crystal	symmetry	system	theory	median mean free path of heat carriers [nm]	median v_g of heat-carrying phonons [km/s]	median lifetime of heat-carrying phonons [ps]
Zn2SeS	P3m1	at 300 K	r²SCAN	260	2.4	84
monoclinic PdSiSe3	C2/m, no. 12	T = 300 K	r2SCAN+rVV10	42	2.1	18